{"formula": "GaAs", "sg": "F-43m", "case": "Sn on Ga's site at the Ga core of the Lomer edge dislocation, Burgers vector 1/2⟨110⟩, line along ⟨110⟩, glide plane (001), core structure: 5/7 ring, one defect per 16.0 Å of line", "xc": "r2SCAN", "remark": "the crystal between the cell's cores is strongly sheared", "d_NN(Sn) at the dislocation core, q = +1 [Å]": 2.57, "net atomic charge of Sn at the dislocation core from Löwdin population analysis, charge state +1 [e]": 0.40, "separation between the most favourable binding site and the centre of the dislocation core in charge state +1 [Å]": 2.0, "excess Voronoi volume of its most stable site in the clean dislocation core, for charge state +1 [%]": 1.9}